Formula	Symmetry	System	Method	Remark	Result
InAuSc2	P4/mmm	at a pressure of 1 GPa	PET-OMAD-S (machine-learned potential)	-	lowest optical phonon frequency at Γ (imaginary shown as negative) 75.61 cm^-1
RhZr2Mg	P4mm	uniaxial strain ε = +1.5% along [110]	PET-OMAD-S (machine-learned potential)	-	lowest optical phonon frequency at Γ (imaginary shown as negative) 118.5 cm^-1
CuPS3	P42/mnm	at a pressure of 8 GPa	PBEsol	-	lowest optical phonon frequency at Γ (imaginary shown as negative) 35.79 cm^-1
CdAg2GeSe4	I-4	-	PBEsol	-	lowest optical phonon frequency at Γ (imaginary shown as negative) 18.85 cm^-1
LaC8	P6/mmm	-	MACE-MPA-0 (machine-learned potential)	-	lowest optical phonon frequency at Γ (imaginary shown as negative) 108.0 cm^-1
InTlNa2Br4	P2/m	-	r2SCAN	-	lowest optical phonon frequency at Γ (imaginary shown as negative) 27.71 cm^-1
LiNbO2	P63/mmc	-2% biaxial strain in the (10-10) plane	HISS	-	lowest optical phonon frequency at Γ (imaginary shown as negative) 78.64 cm^-1
Ga2InSb3	C2/m	-	r2SCAN	-	lowest optical phonon frequency at Γ (imaginary shown as negative) 33.88 cm^-1; κ_l,avg (300 K) 10.91 W/(m·K); directionally averaged lattice thermal conductivity at 300 K without isotope scattering 11.00 W/(m·K)
IrV2C	R-3m	-	PET-OMat-S (machine-learned potential)	-	lowest optical phonon frequency at Γ (imaginary shown as negative) 101.1 cm^-1
AlGa5As6	C222	-	PET-OMat-S (machine-learned potential)	-	lowest optical phonon frequency at Γ (imaginary shown as negative) 71.18 cm^-1; κ_l,avg (300 K) 22.88 W/(m·K); directionally averaged lattice thermal conductivity at 300 K without isotope scattering 23.19 W/(m·K)
Ti2AgAl3	Cmmm	+1.5% biaxial strain in the (010) plane	HSE12	-	lowest optical phonon frequency at Γ (imaginary shown as negative) 112.0 cm^-1
KCuTe	P-6m2	-	PBEsol	-	lowest optical phonon frequency at Γ (imaginary shown as negative) 90.82 cm^-1
ε-InSe	P-6m2	shear strain of +2.25% between the [1-100] and [0001] directions	rVV10	-	lowest optical phonon frequency at Γ (imaginary shown as negative) 18.05 cm^-1
BiSnCuTe	R3m	-	HSE06	-	lowest optical phonon frequency at Γ (imaginary shown as negative) 30.42 cm^-1
Ag3Ni	Pm-3m	-	HSE12s	-	lowest optical phonon frequency at Γ (imaginary shown as negative) 109.3 cm^-1
rock-salt MgSe	-	uniaxial strain ε = -3% along [111]	r2SCAN	-	lowest optical phonon frequency at Γ (imaginary shown as negative) 192.1 cm^-1
AlZnAuTi	F-43m	-	HSE03+SOC	-	lowest optical phonon frequency at Γ (imaginary shown as negative) 99.99 cm^-1
CIN	R3m	-	vdW-DF2	-	lowest optical phonon frequency at Γ (imaginary shown as negative) 133.1 cm^-1
rock-salt TiC	Fm-3m	+1.5% [110] uniaxial strain, lateral dimensions fixed	GFN1-xTB (tight binding)	-	lowest optical phonon frequency at Γ (imaginary shown as negative) 353.0 cm^-1
AgRbO2	Pmmm	constrained to the KAgO2 lattice	PBEsol	-	lowest optical phonon frequency at Γ (imaginary shown as negative) 93.96 cm^-1
MgBa2S2Br2	I4/mmm	ε_biax = -2% in the (100) plane	PBEsol	-	lowest optical phonon frequency at Γ (imaginary shown as negative) 49.10 cm^-1; average high-frequency dielectric constant 4.533; isotropically averaged refractive index n(λ → ∞) 2.129
ZnGeN2	P63/mmc	-	N12	doubtful: the cell isn't fully relaxed	lowest optical phonon frequency at Γ (imaginary shown as negative) -68.15 cm^-1
ZrHfSe4	C2/m	-	r2SCAN+rVV10	-	lowest optical phonon frequency at Γ (imaginary shown as negative) 59.71 cm^-1
Au2Cs3I	Immm	uniaxial strain ε = -1% along [001]	PET-OMat-S (machine-learned potential)	-	lowest optical phonon frequency at Γ (imaginary shown as negative) 26.24 cm^-1